HSE06 predicts that tetragonal AgCd2InS4 (space group I-42m, No. 121) has a volume of 25 Å³ per atom. r2SCAN gives tetragonal ordered Ba0.5Sr0.5Te (space group P4/mmm, No. 123) (-1% [001] uniaxial strain) a volume of 41 Å³ per atom. PET-OMAD-S (machine-learned potential) predicts that monoclinic InGa2Al3As4Sb2 (space group Cm, No. 8) (-3% [100] uniaxial strain) has an energy relative to the unstrained cell of 5.828 meV/atom and a uniaxial stress, positive in tension of -2.401 GPa. HSE06 predicts that tetragonal strontium aluminum tantalate (Sr2AlTaO6) (space group I4/m, No. 87) (in the Sr2AlBiO6 lattice) (remark: doubtful) has a calculated smallest direct gap of 5.128 eV. SG4 gives orthorhombic Cd3Hg3Se2Te4 (space group C222, No. 21) a shear modulus (Hill average) of 13.42 GPa, a Young's modulus (Hill average) of 36.54 GPa, a highest zone-centre vibration of the computed cell of 173.5 cm⁻¹, an energy of mixing from Hg3SeTe2 and Cd3SeTe2 in the I-4m2 structure of 4.142 meV/atom, a Poisson's ratio (Hill average) of 0.361 and a longitudinal speed of sound in a polycrystal of 2.999 km/s. DSH predicts that VO4 (space group C2/c) has a calculated smallest direct gap of 3.037 eV. HSE06 gives cubic ZnCd2 (space group Fm-3m, No. 225) an energy of formation of 0.1 eV per atom. r2SCAN predicts that Pd2Ge (space group I4/mmm) has a resistivity from phonons at 300 K (in the basal plane) of 8.819 μΩ cm, a resistivity from phonons at 300 K (along c) of 5.126 μΩ cm, an electron-phonon coupling constant λ of 0.271 and an electrons' mean free path at 300 K of 18.83 nm. PBEsol predicts that monoclinic InGaBP3 (space group Cm, No. 8) has a mean electron mass of 0.35 electron masses. HISS predicts that orthorhombic GaBiS4 (space group Cmmm, No. 65) (remark: doubtful: it relaxed to a cell whose proportions differ from the given one's by over 8%; without LO-TO splitting) has a top optical phonon of 393 cm⁻¹. SevenNet-l3i5 (machine-learned potential) predicts that KScO2 (space group P63/mmc) has a volume of 14 Å³ per atom. PET-OMat-S (machine-learned potential) gives orthorhombic ordered Ga1.5Al0.5PN (space group Amm2, No. 38) a volume of 16 Å³ per atom. PBEsol predicts that orthorhombic Zr2Ti2PdPt3Si4 (space group Fmm2, No. 42) (remark: doubtful) has a mean electronic relative permittivity of 17.82 and a long-wavelength refractive index (mean over directions) of 4.221. PBEsol predicts that cubic LiNbOsGe (space group F-43m, No. 216) has a lowest optical phonon at the zone centre (negative if imaginary) of 186.8 cm⁻¹. r2SCAN gives tetragonal FeCu4S4 (space group I-42m, No. 121) (pressurized to 3 GPa) a net moment of 0.4 μB per atom. SevenNet-0 (machine-learned potential) gives monoclinic AgCdAlS3 (space group Cm, No. 8) a bulk modulus of 55 GPa. r2SCAN predicts that WMoIrPt (space group Pmmm) has a density of states within about 0.2 eV of the Fermi level of 0.546 states/eV per atom and a mean Fermi velocity of 5.170 10⁵ m/s. r2SCAN predicts that cubic RhNiCuSn (space group F-43m, No. 216) (in the RhNiCuGa lattice) (remark: doubtful: the cells may be in different spin or electronic states, so their differences needn't come from the stated change) has a net moment of 0.1 μB per atom. r2SCAN predicts that rhombohedral FrLuSe2 (space group R-3m, No. 166) ((10-10)-plane biaxial strain: +0.8%) has a lattice constant a of 4.169 Å, a lattice constant c of 25.70 Å, a density of 7.116 g/cm³, a mean distance to the nearest neighbour of 3.050 Å, a shortest distance from Lu to its first shell of neighbours of 2.844 Å and a longest distance from Lu to its first shell of neighbours of 2.857 Å. rSCAN predicts that trigonal Mg5HgO6 (space group P-3m1, No. 164) (remark: doubtful) has a hole mass (harmonic mean over directions) of 1.166 m_e. PBEsol gives Cd2Zn3S3Se2 (space group Imm2) (+2% biaxial strain in the (010) plane) a lowest optical phonon at the zone centre (negative if imaginary) of 43.75 cm⁻¹. HSE06 gives tetragonal Ti2VSi2 (space group P4/mbm, No. 127) (-1% [110] uniaxial strain) a calculated band gap of 0.0 eV. r2SCAN predicts that tetragonal RuPt3 (space group I4/mmm, No. 139) (in the RuIr3 lattice) has a density of states within about 0.2 eV of the Fermi level of 1.143 states/eV per atom, a mean Fermi velocity of 4.093 10⁵ m/s, a Drude plasma energy (mean over directions) of 6.828 eV, a Drude plasma energy (in the basal plane) of 7.561 eV, a Drude plasma energy (along c) of 5.052 eV and a resistivity times mean free path, ρλ (mean over directions) of 5.639 10⁻¹⁶ Ω m². HSE06 gives L10 iron platinum (space group P4/mmm, No. 123) a lowest optical phonon at the zone centre (negative if imaginary) of 163.2 cm⁻¹.